First-principles data

SrZn2Ge2 [I4/mmm], +2% uniaxial strain along [100], other dimensions held | SevenNet-l3i5 (machine-learned potential) | energy relative to the unstrained cell 1.846 meV/atom | uniaxial stress, positive in tension 1.370 GPa
MgCdZnO3 [P3m1], +4.5% uniaxial strain along [0001], other dimensions held | PBE+D3 | energy relative to the unstrained cell 17.44 meV/atom | uniaxial stress, positive in tension 9.072 GPa
CsH2SbO4 [P21], -0.75% biaxial strain in the (001) plane | MACE-MPA-0 (machine-learned potential) | energy relative to the unstrained cell 0.280 meV/atom | mean in-plane stress, positive in tension -0.323 GPa
InGaAlP3 [P3m1], +2% biaxial strain in the (0001) plane | PET-OMAD-S+D3(BJ) (machine-learned potential) | energy relative to the unstrained cell 8.368 meV/atom | mean in-plane stress, positive in tension 3.073 GPa
zinc telluride (ZnTe) [F-43m], +0.5% biaxial strain in the (001) plane | PBEsol | energy relative to the unstrained cell 0.175 meV/atom | mean in-plane stress, positive in tension 0.332 GPa
ordered Ta0.4Nb0.6N [P-6m2], +1.6% biaxial strain in the (0001) plane, other dimensions held | PET-OMat-S (machine-learned potential) | energy relative to the unstrained cell 13.34 meV/atom | mean in-plane stress, positive in tension 11.65 GPa
SrAg4PbO4 [C2], -3% biaxial strain in the (010) plane | PBE | energy relative to the unstrained cell 7.473 meV/atom | mean in-plane stress, positive in tension -2.061 GPa
InGaO3 [R3c], +1.6% biaxial strain in the (0001) plane | revPBE | energy relative to the unstrained cell 6.266 meV/atom | mean in-plane stress, positive in tension 5.114 GPa
BaSrHfSnO6 [Pmmm], +0.8% uniaxial strain along [010] | r2SCAN | energy relative to the unstrained cell 0.710 meV/atom | uniaxial stress, positive in tension 2.023 GPa
ZrPtS4, atomically thin sheet, +2% uniaxial strain in its plane, at right angles to a shortest lattice vector | SevenNet-0 (machine-learned potential) | energy relative to the unstrained cell 1.478 meV/atom | uniaxial stress, positive in tension 0.642 N/m
In2Al2P3As [R3m], -3.6% biaxial strain in the (0001) plane, other dimensions held | GFN1-xTB (tight binding) | energy relative to the unstrained cell 33.42 meV/atom | mean in-plane stress, positive in tension -6.823 GPa
gallium(III) antimonide (GaSb) [I-4m2], -2.25% uniaxial strain along [110] | LAK (remark: doubtful) | energy relative to the unstrained cell 2.930 meV/atom
cadmium iron oxide (CdFe2O4) [I41/amd], -2% biaxial strain in the (001) plane | PBEsol (remark: doubtful) | energy relative to the unstrained cell 3.377 meV/atom
L10 CuNi [P4/mmm], +3% uniaxial strain along [100], other dimensions held | PBEsol | energy relative to the unstrained cell 8.605 meV/atom | uniaxial stress, positive in tension 8.059 GPa
cubic SrTiO3 [Pm-3m], -3% biaxial strain in the (111) plane | PET-OMAD-S (machine-learned potential) | energy relative to the unstrained cell 25.05 meV/atom | mean in-plane stress, positive in tension -11.85 GPa
Pb2HfTiO6 [Pmm2], +0.5% biaxial strain in the (001) plane | PET-MAD-S 1.6 (machine-learned potential) | energy relative to the unstrained cell 0.471 meV/atom | mean in-plane stress, positive in tension 1.129 GPa
Li2Fe3TeO8 [P63mc], +1.5% biaxial strain in the (0001) plane | MACE-MPA-0 (machine-learned potential) | energy relative to the unstrained cell 3.232 meV/atom | mean in-plane stress, positive in tension 3.024 GPa
ordered W0.5Mo0.5O3, atomically thin sheet, -1.5% biaxial strain in its plane | SevenNet-l3i5 (machine-learned potential) | energy relative to the unstrained cell 6.984 meV/atom | mean in-plane stress, positive in tension -4.147 N/m
La4S5O [Cm], -1.2% biaxial strain in the (001) plane | SevenNet-0+D3(BJ) (machine-learned potential) | energy relative to the unstrained cell 1.455 meV/atom | mean in-plane stress, positive in tension -0.842 GPa
MgScAlO4 [R3m], +1.6% uniaxial strain along [11-20], other dimensions held | PBEsol | energy relative to the unstrained cell 2.086 meV/atom | uniaxial stress, positive in tension 4.250 GPa
Sn2Sb2Se5 [Cm], -1% uniaxial strain along [100] | SevenNet-0 (machine-learned potential) | energy relative to the unstrained cell 0.298 meV/atom | uniaxial stress, positive in tension -0.330 GPa
MnCoPd3Ni3 [P-4m2], +0.5% biaxial strain in the (001) plane | PET-OMat-S (machine-learned potential) | energy relative to the unstrained cell 0.412 meV/atom | mean in-plane stress, positive in tension 1.005 GPa
TiHf2NbC4 [C2/m], +1.6% biaxial strain in the (100) plane, other dimensions held | PET-OMat-S (machine-learned potential) | energy relative to the unstrained cell 10.65 meV/atom | mean in-plane stress, positive in tension 8.820 GPa
hexagonal Mg2Ni [P6222], -2.4% biaxial strain in the (10-10) plane | PET-OMAD-S (machine-learned potential) | energy relative to the unstrained cell 8.318 meV/atom | mean in-plane stress, positive in tension -3.460 GPa
ordered MoS1.75Se0.25 [P3m1], -1% biaxial strain in the (0001) plane | MACE-MPA-0+D3(BJ) (machine-learned potential) | energy relative to the unstrained cell 4.057 meV/atom | mean in-plane stress, positive in tension -3.684 GPa
beta-stannous selenide [Cmcm], -0.8% uniaxial strain along [001] | rev-vdW-DF2 | energy relative to the unstrained cell 0.305 meV/atom | uniaxial stress, positive in tension -0.442 GPa
W2Re [Fmmm], -1% biaxial strain in the (001) plane | EAM (force field) | energy relative to the unstrained cell 11.85 meV/atom | mean in-plane stress, positive in tension -14.11 GPa
Ru3HgC [Pm-3m], -2% uniaxial strain along [110] | PET-OMat-S (machine-learned potential) | energy relative to the unstrained cell 4.968 meV/atom | uniaxial stress, positive in tension -5.825 GPa
YSc2N3 [I4/mmm], +2.4% biaxial strain in the (001) plane | PET-OMat-S (machine-learned potential) | energy relative to the unstrained cell 15.75 meV/atom | mean in-plane stress, positive in tension 7.837 GPa
titanium monosilicide (TiSi) [Cmmm], +2% uniaxial strain along [100] | LDA (remark: doubtful) | energy relative to the unstrained cell 1.854 meV/atom
ordered Mg0.2Zn0.8O [R3m], -2.25% biaxial strain in the (0001) plane, other dimensions held | rigid-ion Morse (force field) | energy relative to the unstrained cell 13.10 meV/atom | mean in-plane stress, positive in tension -8.369 GPa
cubic zirconium(III) nitride, +2.4% biaxial strain in the (001) plane, other dimensions held | PET-MAD-S 1.6 (machine-learned potential) | energy relative to the unstrained cell 22.54 meV/atom | mean in-plane stress, positive in tension 11.79 GPa